Simulation summary

When a pair made of N substituting for C and a C vacancy in 3C-SiC (most stable configuration of each charge state) is calculated with hybrid DFT (HSE06) (remark: not checked against measurements), the min eig(P_ij), elastic dipole tensor, q = +1, E_F − E_VBM = 0 (positive for expansion) is -16.1 eV, the middle principal elastic dipole moment at charge +1, Fermi level at VBM (sign convention: positive expands the crystal) is -14.3 eV and the largest eigenvalue of the defect force-dipole tensor at charge +1, with the Fermi level at the valence band edge (positive when the defect expands the lattice) is 7.7 eV.
When a pair made of C substituting for Al and an O vacancy in alpha-Al2O3 (most stable configuration of each charge state) is calculated with hybrid DFT (HSE06) (remark: not checked against measurements), the min eig(P_ij), elastic dipole tensor, q = +1, E_F − E_VBM = 0 (positive for expansion) is -6.2 eV, the middle principal elastic dipole moment at charge +1, Fermi level at VBM (sign convention: positive expands the crystal) is -3.1 eV and the largest eigenvalue of the defect force-dipole tensor at charge +1, with the Fermi level at the valence band edge (positive when the defect expands the lattice) is 14.5 eV.
We ran hybrid DFT (HSE06) on a pair made of a Hf vacancy and an O vacancy in m-HfO2 (most stable configuration of each charge state) (remark: the supercell may bias an open shell's anisotropy; not checked against measurements) and found that its min eig(P_ij), elastic dipole tensor, q = -3, E_F − E_VBM = 0 (positive for expansion) is 2.0 eV, its middle principal elastic dipole moment at charge -3, Fermi level at VBM (sign convention: positive expands the crystal) is 3.1 eV and its largest eigenvalue of the defect force-dipole tensor at charge -3, with the Fermi level at the valence band edge (positive when the defect expands the lattice) is 16.2 eV.
We ran DFT (r2SCAN) on Zn substituting for La in hexagonal La2O3 (P-3m1) (most stable configuration of each charge state) (remark: not checked against measurements) and found that its min eig(P_ij), elastic dipole tensor, q = -1, E_F − E_VBM = 0 (positive for expansion) is -5.0 eV, its middle principal elastic dipole moment at charge -1, Fermi level at VBM (sign convention: positive expands the crystal) is -5.0 eV and its largest eigenvalue of the defect force-dipole tensor at charge -1, with the Fermi level at the valence band edge (positive when the defect expands the lattice) is -0.5 eV.
When a pair made of a substitutional C atom and a substitutional N atom in diamond cubic Si (most stable configuration of each charge state) is calculated with DFT (r2SCAN), the lowest eigenvalue of the elastic dipole tensor in charge state 0 (positive for lattice expansion) is -30.3 eV, the intermediate eigenvalue of the elastic dipole tensor in charge state 0 (positive for lattice expansion) is -30.3 eV and the largest eigenvalue of the defect force-dipole tensor at charge 0 (positive when the defect expands the lattice) is -3.9 eV.
We ran HSEsol on F on O's site in monoclinic ZrO2 (P21/c) (in its lowest form at each charge) (remark: not checked against measurements) and found that its min eig(P_ij), elastic dipole tensor, q = +1, E_F − E_VBM = 0 (positive for expansion) is -3.7 eV, its middle principal elastic dipole moment at charge +1, Fermi level at VBM (sign convention: positive expands the crystal) is 0.7 eV and its largest eigenvalue of the defect force-dipole tensor at charge +1, with the Fermi level at the valence band edge (positive when the defect expands the lattice) is 2.7 eV.
When a pair made of B substituting for Al and C substituting for N in wurtzite AlN (P63mc) (most stable configuration of each charge state) is calculated with DD-r2SCAN (remark: not checked against measurements), the min eig(P_ij), elastic dipole tensor, q = -1, E_F − E_VBM = 0 (positive for expansion) is -13.9 eV, the middle principal elastic dipole moment at charge -1, Fermi level at VBM (sign convention: positive expands the crystal) is -4.3 eV and the largest eigenvalue of the defect force-dipole tensor at charge -1, with the Fermi level at the valence band edge (positive when the defect expands the lattice) is -3.1 eV.
When Ag on Ga's site in β-Ga2O3 (C2/m) (in its lowest form at each charge) is calculated with DFT (r2SCAN) (remark: the supercell may bias an open shell's anisotropy; not checked against measurements), the min eig(P_ij), elastic dipole tensor, q = -1, E_F − E_VBM = 0 (positive for expansion) is 9.8 eV, the middle principal elastic dipole moment at charge -1, Fermi level at VBM (sign convention: positive expands the crystal) is 10.6 eV and the largest eigenvalue of the defect force-dipole tensor at charge -1, with the Fermi level at the valence band edge (positive when the defect expands the lattice) is 15.8 eV.